First-principles data

Q: What does PBEsol give for tantalum at the zirconium position in Pb₂ZrTiO₆ (I4mm, tetragonal) (1 out of 4)?
A: The unit-cell parameter a is 5.669 Å, the unit-cell parameter c is 8.225 Å, the average bond length at the dopant site (6 nearest neighbors) is 2.015 Å and the relative change in volume per atom is -0.860 %.

Q: What does r2SCAN+D3(BJ) give for HfPt₃S₃Se₅ (Pm, monoclinic)?
A: The unit-cell parameter a is 5.707 Å, the b-axis lattice constant is 3.659 Å, the unit-cell parameter c is 12.37 Å, the mass per unit volume is 8.067 g/cm^3, the nearest-neighbor distance averaged over all atoms is 2.460 Å and the β (conventional cell) is 91.41 deg.